rearranged form of fluorinated α-Al2O3(1-102), with terminal F and bridging F, after replacing 1.6 O per nm² by 2 F each, 1.22 nm² surface cell | r2SCAN+rVV10 (remark: a rebuilt layer, which a real surface needn't reach) | number of broken back bonds in the cell 15
initially bare m-WO3(001) after substitution of 1.8 O/nm² by 2 Br per O removed, 1.08 nm² surface cell | r2SCAN+rVV10 | number of broken back bonds in the cell 0
initially bare Ru(10-10), after adsorbing 8.7 F per nm², 0.92 nm² cell | r2SCAN+rVV10 (remark: its electronic state is in doubt; r2SCAN+rVV10's magnetism here may be an artefact) | number of broken back bonds in the cell 0
initially clean Si(100)-p(2×2) with buckled dimers after adsorption of 13.5 F atoms per nm², 1.18 nm² surface cell | r2SCAN+rVV10 (remark: a rebuilt layer, which a real surface needn't reach) | number of broken back bonds in the cell 7